Compound; Symmetry; Functional; Remark; ΔE_mix vs. Pbcn SnO2 and Pbcn HfO2 [meV/atom]
monoclinic Sn3HfO8; No. 3; DFT-HSE06; doubtful: it includes the strain energy of another functional's geometry; 10.07